First-principles data

We ran DFT-LDA on Mg4SnPbO8 [F-43m] and found that its mean atomic volume is 11.2 Å³ per atom.
We ran GGA-PBEsol on P on the O site (PO) (next to 2 Ge and 1 Sn) in ordered Ge$_{0.5}$Sn$_{0.5}$O$_2$ [Cmmm] (1/16 substitution) and found that its ΔE$_{sub}$ is 5.86 eV.
We ran PBE+D3(BJ) on the Cs$_2$O(11$\bar{2}$0) surface [R$\bar{3}$m] (film thickness 10.7 Å) (remark: doubtful: it includes the strain energy of another functional's geometry) and found that its surface formation energy is 0.25 J m-2.
When Li$_7$BiO$_6$ [R3] is calculated with PBE0+D3(BJ)-ATM, the theoretical occupied-unoccupied gap is 4.445 eV.
We ran GGA-PBE on the neutral O vacancy (VO) (next to 1 Sn and 1 Zr) in Ba$_2$ZrSnO$_6$ [P4/mmm] (pure-element reservoirs, 30-atom supercell) and found that its formation enthalpy is 4.09 eV.
We ran PBE+D3(BJ) on a 2D slab of SbTaSe$_4$ [Cm] (1L) and found that its average DOS within approximately ±0.2 eV of the Fermi level is 0.282 states/eV per atom.
When Ru2CuAl [Pmn21] is calculated with GGA-PBE, the average DOS within approximately ±0.4 eV of the Fermi level is 0.993 states/eV per atom.
We ran EAM (force field) on the TiW$_2$(11$\bar{2}$0) surface [P$\bar{3}$m1] (film thickness 8.9 Å) and found that its surface formation energy is 2.06 J m-2.